Simulation summary

ReTa₂ [I4/mmm] by r²SCAN -> average volume per atom 16.8 Å^3/atom